r2SCAN run on Al1 Dy4 S2 in Cmcm finished: bulk modulus B0 = 79 GPa